gaseous IrH3⁻, doublet, anion of: iridium trihydride
functional: ωB97X-D3(BJ)
shortest distance from the central iridium atom to a ligand hydrogen atom: 1.589 angstrom
longest center-to-ligand Ir–H distance: 1.751 angstrom
θ_min(H–Ir–H): 64 °
largest angle subtended at Ir by two H atoms: 148 °